Computed values

Calculations on LiIr2B (space group Fm-3m) with PBE yield a crystallographic density Dx of 15.57 g cm⁻³, an energy above the lowest-energy combination of other phases of 355 meV/atom, a cohesive energy (E_coh) of 5.66 eV/atom and a total density of states (TDOS) at EF of 0.59 per eV per atom.
With r2SCAN, we obtain for La4Zn (space group I4/mmm) a crystallographic density Dx of 6.26 g cm⁻³ and a cohesive energy (E_coh) of 3.57 eV/atom.
With optB86b-vdW, we obtain for Al3PS3 (space group Cm) a crystallographic density Dx of 2.37 g cm⁻³ and an energy above the lowest-energy combination of other phases of 67 meV/atom.
With r2SCAN, we obtain for LaCdAsO (space group P4/nmm) a crystallographic density Dx of 6.83 g cm⁻³, an energy above the lowest-energy combination of other phases of -83 meV/atom and a cohesive energy (E_coh) of 4.70 eV/atom.